Computed values

V_Ru (q = 0) (next to 4 Pt and 8 Ru) in orthorhombic Pt₃Ru₅ (Cmm2) (32 atoms per supercell) was studied in r2SCAN, where its mean outward shift of the defect site's first shell of neighbours equals -0.004 Å and its largest shift of a host atom equals 0.073 Å.
Within r2SCAN, L12 PdCo₃(111) (4.1 Å thin film) is found to have a mean distance to the nearest neighbour of 2.430 Å, a distance between the film's outermost nuclei of 2.547 Å and a shortest distance between two atoms of 2.375 Å.
rhombohedral Zn₉Zr₂Y (R3̄m) was studied in HISS, where its density of states within about 0.4 eV of the Fermi level equals 0.500 states/eV per atom.
V_Cl (q = 0) in orthorhombic PdRb₂F₃Cl (Amm2) (28 atoms per supercell) was studied in PBEsol, where its net spin moment of the cell equals 1 μB and its largest spin moment on one atom equals 0.580 μB.
Within PBEsol, a neutral Ga vacancy (site 2 of 2) in In2Ga3P5 (I-4m2) (30-atom cell) (remark: doubtful) is found to have a net spin moment of the cell of 0.286 μB and a largest spin moment on one atom of 0.035 μB.
tetragonal Mg₁₀LaBa₃Si₆ (I4mm) was studied in PBEsol, where its theoretical band gap equals 0.00 eV.
Within rVV10, a sheet of Pt3TeSe5 (R3) (2 layers) is found to have a cleavage energy of 0.58 J/m2.
Within PET-OMat-S+D3(BJ) (machine-learned potential), Ti substituting for Sb (site 3 of 3) in SbTe (P-3m1) (1 in 18) is found to have a substitution energy of 0.34 eV.
Br_I (site 2 of 3) in orthorhombic ZrI₂Cl (Amm2) (1 out of 16) was studied in revM06 (remark: doubtful), where its theoretical widest gap near the Fermi level equals 2.509 eV and its theoretical gap between filled and empty levels equals 2.509 eV.
The (11-20) surface of MgSc2N (P63/mmc) (8.0 Å film) was studied in PET-OMat-S (machine-learned potential), where its surface energy equals 1.13 J/m2.
Within PBEsol, cubic double perovskite strontium chromium rhenium oxide (remark: doubtful) is found to have a formation energy of -2.39 eV/atom.
BaTiP2O8 (P-3) was studied in PBEsol, where its formation energy equals -2.84 eV/atom.